First-principles data

## (010)-oriented MgZr3PdPt2In2 surface (Amm2, orthorhombic), outermost layer Zr, subsurface Pt
DFT-r2SCAN results
surface energy per unit area: 1.73 J m⁻²

## (001)-oriented ScCoP surface (Pnma, orthorhombic), outermost layer Sc, subsurface P
DFT-r2SCAN results
surface energy per unit area: 2.02 J m⁻²

## (013)-oriented alpha-Co2Si surface, outermost layer Co2Si, subsurface Co2Si
DFT-r2SCAN results
surface energy per unit area: 2.08 J m⁻²

## Ba3MnN3 (P63/m), (10-10) surface, ending in Ba over N
DFT-r2SCAN results
surface energy per unit area: 0.60 J m⁻²

## In2MoO6 (P42/mnm), (110) surface, ending in O over 2 O
DFT-r2SCAN results
surface energy per unit area: 0.79 J m⁻²

## C13H14Cl2N2Pb (P21/m), (10-1) surface, ending in Pb over 2 H
r2SCAN+rVV10 results
surface energy per unit area: 0.19 J m⁻²

## (100)-oriented Nb3In surface (Pm-3n, cubic), outermost layer a half-occupied layer of Nb, subsurface Nb2In
DFT-r2SCAN results
surface energy per unit area: 1.98 J m⁻²

## (001)-oriented La2O2Te surface (I4/mmm, tetragonal), outermost layer a half-occupied layer of Te, subsurface La
DFT-r2SCAN results
surface energy per unit area: 0.71 J m⁻²

## MgVO3 (Cmcm), (111) surface, ending in O over O and MgV
r2SCAN+U results
surface energy per unit area: 0.84 J m⁻²

## (111)-oriented La3TlC surface (Pm-3m, cubic), outermost layer a half-occupied layer of C, subsurface La3Tl
DFT-r2SCAN results
surface energy per unit area: 0.94 J m⁻²

## (11-1)-oriented Li3TaO4 surface (P2/c, monoclinic), outermost layer Li2O, subsurface LiO, 2 O, LiTa, 2 O, Ta and LiO
DFT-r2SCAN results
surface energy per unit area: 0.80 J m⁻²

## (100)-oriented Ti2Ni surface (Fd-3m, cubic), outermost layer a half-occupied layer of Ti, subsurface 2 Ni
DFT-r2SCAN results
surface energy per unit area: 2.23 J m⁻²